First-principles data

| compound | system | theory | remark | Δ[(φn,top + φn,bottom)/2] between polarization states (up − down) [eV] | areal energy difference ΔE/A (polarised up minus polarised down) [J/m²] |
|---|---|---|---|---|---|
| polar Pca2_1 Hf0.5Zr0.5O2(001) slab between the (110) faces of two tungsten electrodes shorted together | 8-cation-layer ordered-alloy film, bcc-W electrodes strained to the film lattice, monodomain, sharp interfaces, P relative to cubic fluorite, top interface with 1/2 extra N per terminal cation | PBEsol on r²SCAN+rVV10 geometries | not checked against measurements | -0.11 | -0.01 |